Simulation summary

Tl2BiSbS4 in C2/m, No. 12, shear strain of +1.5% between the [100] and [010] directions by PBEsol -> strain energy per atom 0.678 meV per atom, stress in shear 0.570 GPa
CdZnSe2 in P3m1 by MACE-MPA-0 (machine-learned potential) -> arithmetic mean of the Voigt and Reuss shear moduli 18.03 GPa, polycrystalline Young's modulus (Hill) 47.97 GPa, elastic tensor component C11 70.39 GPa, elastic tensor component C12 37.09 GPa, elastic tensor component C13 29.08 GPa, elastic tensor component C33 93.70 GPa
HfCo5NiGe6 in Cmm2, +2.25% uniaxial strain along [100] by PBEsol -> lattice parameter a 5.116 Å, b 8.560 Å, c-axis length 7.668 Å, density 9.569 g cm⁻³, average distance from each atom to its closest neighbor 2.421 Å, d_min(Ge–first shell) 2.388 Å
Mg2Cd2STe3 in Pmm2, No. 25 by PET-OMat-S (machine-learned potential) -> compression modulus 37 GPa